compound & system & method & remark & initial mean Bader charge of surface Ga later bonded to 1 added F [e] & Q_Bader (mean, after modification) of surface Ga bonded to 1 added F [e] & average backbond length to N before the modification for surface Ga bound to 1 of the added F (intact backbonds only) [angstrom] & ⟨d(Ga–N)⟩ of the intact back bonds after modification for surface Ga bonded to 1 of the added F atoms [angstrom] \\
\hline
GaN(10-10) (one OH per top Ga, one H per top N) after HF adsorption of 8.1 nm⁻² & surface area of 0.99 nm² per cell & r²SCAN+rVV10 & a rebuilt layer, which a real surface needn't reach & 1.75 & 1.81 & 1.945 & 1.930 \\